Computed values

C (Fd-3m, cubic), substitutional tungsten impurity, charge 0, spin 1, about Td symmetry, nucleus: C with 4 C at 1.54 Å, 3.57 Å from the atom with the most spin, mean of 6 alike by DD-PBE0 on HSE06 geometries => carbon-13 contact hyperfine coupling 0.00 MHz, dipolar part of the ¹³C hyperfine interaction, (A∥ − A_iso)/2 0.43 MHz, atomic spin population (Voronoi partitioning) 0.000 electrons
substitutional Sn on the Zr site in amorphous Ru50Zr50, averaged over the different sites by r2SCAN (remark: not checked against measurements; a learned potential made the glass; only 1 site gave a value; sites were chosen for an easy hop of the host's atom) => energy gained on bringing a Zr vacancy from far away to a neighbouring site 0.20 eV, barrier to jump into a neighbouring Zr vacancy 0.31 eV
C2H5-precovered Ru(0001) (4.9 C2H5 per nm²) with adsorbed CHOH, A = 1.02 nm² by RPBE//rev-vdW-DF2 (remark: the same calculation in rev-vdW-DF2 missed its lab check on clean surfaces; the layer rearranges into a higher form than its reference, and a lower one may exist; an adsorbed state may be short-lived; the layer has a lower arrangement that the search missed; the search may have missed a lower arrangement of the layer) => ΔE_f (vs. CH4(g), H2O(g), H2(g)) 2.68 eV, weakening of adsorption relative to the clean surface (positive if weaker) 0.70 eV
Si-Si oxidation by H2SO5(aq) at Si(OH)F-Si (edge of H-passivated Si10 cage, Si(100) cluster model), 3 extra waters included explicitly, relative to the preassociated etchant at 1 M, multistep oxidation path by PBE0-D3(BJ)/SMD//B3LYP-D4 (remark: this method missed its lab check; a lower path may exist) => Gibbs free energy barrier at 25 °C (largest rise from the reactants or any preceding minimum) 65.6 kJ/mol, log10(k_Eyring/s⁻¹) per bond at 25 °C with 1 mol/L pre-associated etchant 1.3
N-doped m-ZrO2 (P21/c), 3.12% of anion sites substituted, with 1.56% compensating O vacancies, in-plane lattice fixed to that of the (001)-oriented polar phase under -2% biaxial strain, own lowest-energy orientation, Zr32O61N2 supercell by HSE06 on r²SCAN+rVV10 geometries (remark: not checked against measurements) => relative energy with respect to the ferroelectric Pca2_1 film -53.0 meV per formula unit
an O vacancy with added N near the interface of SiO2 on the polar faces of Al0.25Ga0.75N, 1.0 Å into the amorphous SiO2 from interface 1, the metal face, (0001), of Al0.25Ga0.75N against SiO2 by r2SCAN (remark: one site in one model; includes a wider rearrangement of the stack; not checked against measurements) => binding energy with respect to atomic N (positive = exothermic binding), q = +2 → +2 2.91 eV, E_b vs. free N atom (E_F = E_V of Al0.25Ga0.75N, positive when bound) 2.91 eV, E_bind(N) (isolated-atom reference, exothermic positive, E_F at midgap of Al0.25Ga0.75N) 4.83 eV
amorphous indium gallium zinc oxide with an atomic ratio of In:Ga:Zn = 2:1:2, In atom (with a share of the trapped electrons; neighbours O at 2.11, 2.23, 2.24, 2.25 and 2.41 Å; nearest metal In at 2.93 Å; 1.97 Å from the defect) at an O vacancy (charge 0; the missing O was bonded to 2 In and 1 Ga; nearest metals In at 1.5 Å, In at 2.0 Å, Ga at 2.1 Å, Ga at 3.2 Å and Zn at 3.4 Å) by LAK on r²SCAN geometries (remark: such values missed their lab check, which had only other elements; a learned potential made the glass) => ¹¹⁵In quadrupole coupling C_Q (eQV_zz/h) 211 MHz, η (EFG) 0.49
acac* + O* → CH3C(O)CHC(CH2)O* + OH* on the Rh(100) surface, acac: acetylacetonate by RPBE//rev-vdW-DF2 => barrier height from the separately adsorbed reactants 0.94 eV
InP, defect pair of the hydrogen interstitial and sulfur at the phosphorus position, charge 0, atom: P with 4 In at 2.53 to 2.57 Å, 3.1 Å from the defect by r²SCAN ΔSCF (remark: such values missed their lab check, which had only other elements; one k-point can split like atoms by about 0.3 eV) => P 2p core-level shift relative to the perfect crystal -0.14 eV, P 2p BE shift due to initial-state effects, relative to the perfect lattice -0.14 eV, screening contribution to the P 2p binding-energy shift with respect to the pristine crystal 0.00 eV
amorphous In-Ga-Zn oxide (In:Ga:Zn = 1:4:1), In atom (bonded to 5 O; 3.98 Å from the defect) at interstitial H (charge -1; as H on metal; nearest metals In at 1.9 Å, Ga at 1.9 Å, Zn at 2.6 Å, Ga at 2.8 Å and Zn at 3.1 Å) by r2SCAN (remark: such values missed their lab check, which had only other elements; a learned potential made the glass; usually not the lowest form at this charge; includes a lasting rearrangement of the glass) => ¹¹⁵In quadrupole coupling C_Q (eQV_zz/h) 127 MHz, η (EFG) 0.50
hydroxylated bixbyite In2O3(111) substrate with 3.4 × 10¹⁴ bridging OH groups/cm², F atom (in F5Mo; bonded to Mo; accepting an H bond from O; one of 4 alike) of reacted MoF6 (split into F5MoO (with O from the slab, on In) and F (on In)), θ = 0.56 nm⁻² by HSE06 ΔSCF on r²SCAN+rVV10 geometries (remark: its lab check passed, but had no case like this; other products may be lower; less sure, as electrons probably drifted into a level that the hole pulls down) => binding energy E_b of the fluorine 1s level with respect to the vacuum level of the surface without adsorbates (calibrated to one measured line) 690.00 eV
GeO2-covered Ge(001), Ge atom (bonded to 4 O at 1.73 to 1.75 Å; 1.5 Å into the amorphous GeO2 from the interface) in a stack by r²SCAN ΔSCF on HSE06 geometries (remark: atoms' shifts narrowly missed their lab check; one small model of the interface; includes this model's interface dipole) => ΔE_B(Ge 2p) referenced to the average line position inside the germanium 2.01 eV
gas-phase formation of SiCl(CH3)2(OCH2CH3) and CH4 from SiCl(CH3)3 and CH3CH2OH by protonolysis by ωB97M-V//ωB97X-D3(BJ) (remark: this method missed its lab check on activation energies) => enthalpy of the singlet transition state relative to the separated reactants at 298 K 152.8 kJ/mol
NH2/NH-terminated β-Si3N4(0001) (6.0 NH2 nm⁻², 6.0 NH nm⁻²), band of the torsion of NH2 bonded to Hf (mixed with the wag of NH2 bonded to Hf; one mode per cell) at the reacting site before the step N-HfCl(NH2)2* + NH3 → N-Hf(NH2)3* + HCl (earlier: HfCl4 binds at N-H and loses Cl as HCl, then NH3 replaces the grafted group's Cl with NH2, releasing HCl (twice)), simulation cell of 1.5 nm² by rev-vdW-DF2 (remark: not checked against measurements; less sure, as it couples to atoms that were held) => IR intensity per cell from the dynamic dipole normal to the surface 9.2 km/mol
reaction of gaseous WCl6 with 5/3 Si3H8(g) to give solid WSi2, 3 SiCl2(g) and 20/3 H2(g) by CCSD(T) with measured sublimation enthalpies and rev-vdW-DF2's formation energy of the solid => enthalpy of reaction at 298 K -2.20 eV
Ir(111) surface with a 1/4 ML (2×2) oxygen overlayer in fcc hollow sites, surface Ir atom (bonded to 9 Ir, and to Cl of the adsorbate; 1.2 Å below the adsorbate-free surface's top heavy atom) beside intact adsorbed SiH3Cl, θ = 0.98 nm⁻² by r²SCAN on r²SCAN+rVV10 geometries (remark: at best metastable, as a reacted form is lower) => ground-state partial charge on Ir from Bader analysis 0.03 e, Bader charge on core-ionised Ir, counting the hole's positive charge -0.13 e
(V_N + 2H) defect near the interface of Al2O3 with the GaN(0001) substrate, depth 1.5 Å in the GaN, Ga-polar (0001) face against Al2O3, interface 1 by HSE06 (remark: one site in one model) => net spin moment, q = -2 1 μB, peak single-atom spin from Hirshfeld population analysis, on Ga, in the -2 charge state 0.15 μB
SiH2(NHtBu)2 adsorbed on bare MgO(100), molecular adsorption, coverage 0.71 nm⁻² by ωB97M-V//r²SCAN+rVV10 (remark: not checked against measurements) => adsorption energy (negative if bound) -1.75 eV
Ti5Si3 (P63/mcm), Cl on Si's site near Si on Ti's site, replacing one 4d Ti atom by r2SCAN (remark: probably only metastable against splitting into two defects) => Ω_rel (supercell size: 192 sites) -2.8 Å3, minimum interatomic distance between the defect atom and Ti 2.42 Å
amorphous InGaZnO4 with 6.9 OH/nm², band of the Ga-O stretch of OH bonded to Ga (one mode per cell) at the reacting site after the step O-Si(SiCl3)Cl2* + H2O → O-Si(SiCl3)Cl(OH)* + HCl (earlier: Si2Cl6 binds at O-H and loses Cl as HCl; SiCl3 = trichlorosilyl), simulation cell of 1.2 nm² by r²SCAN+rVV10 (remark: not checked against measurements; one small patch, and a learned potential made the glass; the product may have lower forms) => IR intensity per cell from the dynamic dipole normal to the surface 71 km/mol
EtOH adsorbed on bare Ge(111), with adatoms and rest atoms (2×2), molecular adsorption, coverage 0.60 nm⁻² by ωB97M-V//r²SCAN+rVV10 (remark: the same calculation in r2SCAN+rVV10 missed its lab check) => adsorption energy (negative if bound) -0.47 eV
(01-12) face of α-AlF3 after addition of one AlF3 formula unit, ligand transfer F* + GeCl4 → Cl* + GeFCl3, which hands Cl to the added Al atom (originally bonded to 5 F), cell area 1.92 nm² by rev-vdW-DF2//r²SCAN+rVV10 (remark: not checked against measurements; the product has a lower form) => net reaction energy including product desorption, relative to the separated reactants 0.67 eV, reaction energy of the product desorption step 0.38 eV
Ga vacancy near the interface of coherently strained In0.5Ga0.5As on InP(001), in In0.5Ga0.5As, 5.2 Å from interface 1, bonded to 4 As atoms by HSE06 (remark: one site in one model; a metastable level; the defect moves or rebonds away from this site; this method missed its lab check) => E(+3/+2) − E_V, with E_V of In0.5Ga0.5As 0.16 eV, (+3/+2) charge transition level below the CBM of In0.5Ga0.5As 0.35 eV, E(+3/+2) − E_V, with E_V of InP 0.63 eV, (+3/+2) charge transition level below the CBM of InP 0.69 eV
ligand exchange Nb(N(CH3)2)5 + Si2H6 → NbH(N(CH3)2)4 + CH3N(CH3)SiH2SiH3 in the gas phase by ωB97X-D3(BJ) => activation entropy ΔS‡ at 298 K and 1 bar for the singlet pathway from isolated reactants -201.2 J/(mol K), ΔZPE‡ (singlet, relative to separated reactants) 17.0 kJ/mol
the gas-phase reaction CHCCHCCO → CHCCHC + CO by a collision-limit estimate on PBE0-D3(BJ) with Lindemann falloff (remark: not checked against measurements; a species has a lower, rearranged form; the products need a change of spin) => log10 of the upper limit to the rate constant in s⁻¹ at 300 °C in 100 Pa of N2 -19.4
luzonite Ga0.75Al0.25As, molybdenum interstitial, ordered alloy, under the most favorable growth conditions for the defect, Δμ_Mo = -0.13 eV relative to the elemental phase by r²SCAN with HSE06 band edges (remark: a lower state may be missing; not checked against measurements) => E_f(q = +2, E_F = E_VBM) 2.43 eV, E_f(q = +1, E_F = E_VBM) 2.79 eV, E_f(q = 0, E_F = E_VBM) 3.62 eV, formation energy (E_F = E_g/2) 3.62 eV
NiSi (Pnma, orthorhombic), isolated 1.17 nm thick (010) slab, thickness: 7 atomic layers, top-side adsorbate: ordered Cl at 3.5 atoms/nm², temperature: 300 K, transport direction: [100] by PBEsol on rescaled r²SCAN geometries (remark: not checked against measurements) => ballistic Landauer conductance per width 7.79 G₀/nm, ballistic conductance per unit cross-sectional area 0.518 ×10¹⁵ S/m², ballistic conductance per unit area normalised by its bulk value 0.791, conductivity relative to bulk at the same constant relaxation time 0.528, ballistic conductance normalised by that of the bare film for the same transport direction 0.863
α-Ga2O3 (R-3c) doped with In on 1.56% of the Ga sites (6.5×10²⁰ cm⁻³), non-SOC calculation, ordered array of neutral impurities, host at its undoped r2SCAN lattice constants by TASK on r²SCAN geometries (remark: not checked against measurements) => number of free charge carriers in the host bands per impurity atom 0.00
c-BN, defect pair of silicon at the boron position and magnesium at the boron position, charge +1, spin 1/2, about Cs symmetry, nucleus: Mg with 4 N at 1.82 to 1.85 Å, part of the defect, 1.84 Å from the atom with the most spin by DD-PBE0 on HSE06 geometries (remark: the isotropic part lacks core polarization) => isotropic hyperfine constant a(²⁵Mg) 4.36 MHz, anisotropic ²⁵Mg hyperfine coupling constant b (A∥ = a + 2b) -4.02 MHz
cleavage by aqueous HF of the Ta–N bond in a TaO(OH)2-NHTaO(OH)2 cluster modeling the oxidized surface of tantalum nitride, 3 additional explicit waters, etchant concentration 1 mol/L, via initial coordination of the entering group to the metal by PBE0-D3(BJ)/SMD//B3LYP-D4 (remark: this method missed its lab check; includes the metal's uptake of water; the metal may hold too few waters; forms with a further bridge, which can be much lower, were left out) => G(reactant complex) − G(separated reactants) at 25 °C -84.9 kJ/mol, ΔG‡(TS1) vs. separated reactants (Ta–F formation + H transfer, 25 °C) -71.6 kJ/mol, Gibbs free energy of the intermediate (bond intact, new non-water ligand on the metal) relative to the separated reactants at 25 °C -126.7 kJ/mol, Gibbs free energy ΔG at 25 °C of the second transition state, in which the Ta–N bond breaks and H is transferred, referenced to infinitely separated reactants -80.6 kJ/mol
a-InGaO (In:Ga = 1:5), Ga atom (neighbours O at 1.84, 1.90 and 1.90 Å; H at 1.53 Å; nearest metal Ga at 3.00 Å; 1.53 Å from the defect) at interstitial H (charge -1; as H on metal; nearest metals Ga at 1.5 Å, Ga at 2.7 Å, Ga at 2.9 Å, In at 3.2 Å and Ga at 3.3 Å) by HSE06 on r²SCAN geometries (remark: such values missed their lab check; a learned potential made the glass; usually not the lowest form at this charge; includes a lasting rearrangement of the glass) => C_Q(⁷¹Ga) -29.0 MHz, η (EFG) 0.67
clean α-quartz SiO2(0001) closed with siloxane bridges, one impact of a neutral 50 eV Ar atom, 0 K slab, normal-incidence trajectory whose line lies 1.66 Å from one O at the top and 1.59 Å from another O 0.2 Å under the top by r2SCAN (remark: not checked against measurements; a longer run might end differently; one trajectory, not a mean) => post-impact energy change, relaxed slab holding the Ar plus departed species at rest, referenced to the pristine slab plus free projectile 2.16 eV